* CuSnBi (space group F-43m), In replacing Sn (In_Sn), 1 out of 8: HSE06 hybrid DFT calculated electronic gap between occupied and empty levels 0.000 eV